Simulation summary

According to LAK on r2SCAN geometries, an O atom (bonded to 4 Zn; 3.05 Å from the defect) at interstitial H (charge -1; as H on metal; nearest metals Zn at 1.6 Å, Zn at 1.7 Å, Zn at 2.7 Å, Zn at 2.8 Å and In at 2.8 Å) in amorphous In-Zn-O with In:Zn = 1:5 (remark: such values missed their lab check; a learned potential made the glass; usually not the lowest form at this charge) has a ¹⁷O QCC (C_Q) of 2.20 MHz.
At the r2SCAN meta-GGA level, an O atom (neighbours Ga at 1.82 Å (which has 4 O), In at 2.05 Å (4 O), Zn at 2.17 Å (4 O); 3.08 Å from the defect) at an O vacancy holding one H (charge +1; as H on metal; the missing O was bonded to 2 In and 1 Ga; nearest metals Ga at 1.7 Å, In at 2.1 Å, Zn at 3.3 Å, In at 3.4 Å and In at 3.6 Å) in low-density amorphous structure of InGaZnO4 at 4.75 grams per cubic centimetre (remark: such values missed their lab check; a learned potential made the glass; includes a lasting rearrangement of the glass) shows a ¹⁷O QCC (C_Q) of 4.42 MHz and a quadrupolar asymmetry parameter ηQ of 0.57.
At the r2SCAN meta-GGA level, an O atom (bonded to 2 In and 2 Zn; 3.99 Å from the defect) at an O vacancy (charge +2; the missing O was bonded to 3 In and 1 Zn; nearest metals Zn at 1.9 Å, In at 2.3 Å, In at 2.6 Å, In at 2.7 Å and In at 3.2 Å) in amorphous In-Zn oxide (In:Zn = 2:1) (remark: such values missed their lab check; a learned potential made the glass) shows a ¹⁷O QCC (C_Q) of -2.19 MHz and a quadrupolar asymmetry parameter ηQ of 0.35.
According to r2SCAN with semicore states, an O atom (bonded to 1 In and 2 Zn at 1.89 to 2.02 Å) in In-Ga-Zn oxide (amorphous, 3:1:1 metal atomic ratio) (defect-free, quenched sample 3) (remark: such values missed their lab check; a learned potential made the glass) has a ¹⁷O QCC (C_Q) of 5.00 MHz.
According to r2SCAN meta-GGA, an O atom (bonded to 2 In and 2 Zn at 1.98 to 2.23 Å) in In-Ga-Zn oxide (amorphous, 2:1:2 metal atomic ratio) (defect-free, quenched sample 2) (remark: such values missed their lab check; a learned potential made the glass) has a ¹⁷O QCC (C_Q) of -1.92 MHz and a quadrupolar asymmetry parameter ηQ of 0.27.
At the r2SCAN meta-GGA level, an O atom (bonded to 4 In; 3.19 Å from the defect) at interstitial H (charge +1; as a hydroxyl; nearest metals Zn at 2.4 Å, Zn at 2.6 Å, Zn at 2.6 Å, In at 2.7 Å and Zn at 2.8 Å) in amorphous In-Zn oxide (In:Zn = 1:2) (remark: such values missed their lab check; a learned potential made the glass) shows a ¹⁷O QCC (C_Q) of -1.97 MHz and a quadrupolar asymmetry parameter ηQ of 0.39.
According to HSE06 on r2SCAN geometries, an O atom (bonded to 1 In and 2 Ga; 3.62 Å from the defect) at an O vacancy holding two H (charge +2; as one H on metal and a hydroxyl; the missing O was bonded to 2 In and 1 Zn; nearest metals In at 1.9 Å, Zn at 2.3 Å, In at 2.6 Å, Ga at 2.9 Å and Ga at 3.3 Å) in In-Ga-Zn oxide (amorphous, 3:2:1 metal atomic ratio) (remark: such values missed their lab check; a learned potential made the glass) has a ¹⁷O QCC (C_Q) of 5.74 MHz.
According to r2SCAN meta-GGA, an O atom (bonded to 1 Ga and 2 Zn at 1.83 to 1.95 Å) in amorphous Ga-Zn-O with Ga:Zn = 1:1 (defect-free, quenched sample 2) (remark: such values missed their lab check; a learned potential made the glass) has a ¹⁷O QCC (C_Q) of 3.67 MHz and a quadrupolar asymmetry parameter ηQ of 0.61.